[a mean-field microkinetic model on optB88-vdW//rev-vdW-DF2 (worse than guessing on published processes)] iridium thermal ALD on Ir(111) with [Ir(η⁵-C5H4Me)(η⁴-1,3-C6H8)] as the metal source and O2 as the counter-reactant, doses: 10 Pa for 2 s then 100 Pa for 10 s, with 5 s purges, chd: 1,3-cyclohexadiene (remark: this model missed its lab check; the model has no sink for the precursor's carbon, so any that stays limits growth): lowest temperature of the ALD window (scanned from 50 to 400 °C) = 225 °C